WC predicts that PdV₂ (Fd3̄m, No. 227) has a N(E) within ~0.4 eV of EF of 0.983 states/eV per atom.

MACE-MPA-0+D3(BJ) (machine-learned potential) predicts that Zn₅Hg₂Te₇ (Cm, No. 8) has a formation enthalpy of -0.29 eV per atom.

WC predicts that Pd₂Ni₃Fe₃ (Cmmm, No. 65) has a N(E) within ~0.4 eV of EF of 0.815 states/eV per atom, a spin polarization P close to the Fermi level of -57.64 % and a maximum atom-resolved spin moment of 2.912 Bohr magnetons.

rev-vdW-DF2 gives MoTaN (P4/nmm, No. 129) a N(E) within ~0.4 eV of EF of 0.284 states/eV per atom.

MACE-MPA-0 (machine-learned potential) predicts that V_N× (next to 4 Ta) in NbTa₃C₂N₂ (P3m1, No. 156) (vs. pure elements, 32 atoms/cell) (remark: doubtful: it relaxed to a cell whose proportions differ from the given one's by over 8%) has an E_form of 1.92 eV.

HSE gives Na₃HF₂ (P3̄m1, No. 164) a calculated E_gap of 4.73 eV.

r²SCAN predicts that Sn_Te in cubic HgTe (F4̄3m, No. 216) (site fraction 1/16) (remark: doubtful) has an energy of substitution of 1.41 eV.

GGA-PBEsol predicts that the SnIn₂AgSr(100) surface (I4mm, No. 107) (d_slab = 9.2 Å) (remark: doubtful) has a N(E) within ~0.2 eV of EF of 0.536 states/eV per atom.

rVV10 gives a two-dimensional structure of CoTeI (C2/m, No. 12) (layer count 1) a cleavage energy Ecl of 0.38 J/m^2.

HSE predicts that Mg_V in VSe (Cmcm, No. 63) (site fraction 1/16) has an energy of substitution of 0.19 eV.

GGA-PBEsol gives Sb_Ga× (site 2 of 2) in ordered Ga₀.₅Al₀.₅Sb (P4̄m2, No. 115) (supercell size: 48 atoms) a calculated HOMO-LUMO gap of 0.000 eV.

HSE gives ordered Cd₀.₃₇₅Zn₀.₆₂₅O (Pm, No. 6) a calculated E_gap of 1.42 eV.

r²SCAN gives V_Si× (site 1 of 6) in ordered Sn₀.₀₆₂₅Ge₀.₅₆₂₅Si₀.₃₇₅ (R3m, No. 160) (supercell size: 48 atoms) an average nearest-neighbor outward relaxation at the defect site of -0.239 Å and a maximum host-atom displacement of 0.369 Å.

HSE gives Pd₆Ca₂As₃ (P31m, No. 157) a N(E) within ~0.4 eV of EF of 0.224 states/eV per atom.

r²SCAN predicts that Sn_Sr× in SnHfSr₂O₆ (P2₁/c, No. 14) (vs. pure elements, 40 atoms/cell) has an E_form of 5.15 eV.

HSE predicts that a two-dimensional structure of HgCa₂I₄ (R3̄m, No. 166) (layer count 1) has a calculated E_gap of 3.98 eV.

mTASK predicts that In_Zn (site 2 of 4) in Zn₄Mg₂S₅Se (Cm, No. 8) (site fraction 1/12) has a maximum atom-resolved spin moment of 0.316 Bohr magnetons.

BEEF-vdW predicts that Co_Te (site 2 of 5) in Ga₇Te₁₀ (R32, No. 155) (site fraction 1/20) has a M_tot per cell of 0.997 Bohr magnetons and a maximum atom-resolved spin moment of 0.988 Bohr magnetons.

mBEEF predicts that Ga_Cu (site 1 of 2) in enargite-type Cu₃PSe₄ (site fraction 1/12) (remark: doubtful: it includes the strain energy of another functional's geometry) has an energy of substitution of 0.95 eV.

r²SCAN predicts that the InZn₂AgSr(100) surface (Imm2, No. 44) (d_slab = 8.6 Å) has a γ_surf of 0.79 J/m^2.

r²SCAN gives Nb_Ta in Ga₂CuTa (P4/mmm, No. 123) (site fraction 1/8) a N(E) within ~0.4 eV of EF of 0.208 states/eV per atom.

r²SCAN predicts that V_Sb× (next to 4 Ag and 2 Sn) in Sn₄AgSb₅ (I4/mmm, No. 139) (vs. pure elements, 50 atoms/cell) (remark: doubtful: the cells may differ in a second way, such as a distortion that only some of them made, so their differences needn't come from the stated change) has an E_form of 0.08 eV.

DFT-LDA gives Hᵢ× in ordered PbS₀.₇₅Te₀.₂₅ (Cm, No. 8) (vs. pure elements, 32 atoms/cell) (remark: doubtful: it includes the strain energy of another functional's geometry) an E_form of 0.47 eV.

r²SCAN gives Cu₂YGd₃O₈ (Amm2, No. 38) a maximum atom-resolved spin moment of 6.911 Bohr magnetons.

HISS gives ordered CdS₀.₅Se₀.₅ (I4̄2d, No. 122) a calculated E_gap of 2.16 eV.

SevenNet-l3i5 (machine-learned potential) predicts that a neutral W-on-Nb antisite in NbW2 (P-3m1) (36-atom cell, Nb-rich) has an E_form of 0.42 eV.

DFT-LDA gives a two-dimensional structure of MoWSeTe₃ (Pmn2₁, No. 31) (N = 2 layers) a calculated E_gap of 0.88 eV.

r²SCAN gives Ni₃Se₄O₁₀Cl₂ (C2/m, No. 12) (remark: not the ground state) a maximum atom-resolved spin moment of 1.678 Bohr magnetons.

r²SCAN predicts that a neutral O vacancy (site 2 of 2) in RbC3O3 (C2/m) (28-atom cell) has an average nearest-neighbor outward relaxation at the defect site of -0.004 Å and a maximum host-atom displacement of 0.395 Å.

PBEsol+DMFT predicts that Zn_Ge in inverse Heusler CoMn₂Ge (F4̄3m, No. 216) (site fraction 1/8) has a largest lasting magnetic moment of any d shell in the paramagnetic regime of 2.745 Bohr magnetons and a largest instantaneous d-shell magnetic moment of 3.080 Bohr magnetons.

HSEsol predicts that the (001) surface of CaAuZn2 (Cmcm) (10.2 Å film) (remark: doubtful: it includes the strain energy of another functional's geometry) has a γ_surf of 1.00 J/m^2.

PET-MAD-S 1.6 (machine-learned potential) gives Y₂LaPS₂ (P1, No. 1) a cell volume per atom of 23.3 Å³ per atom.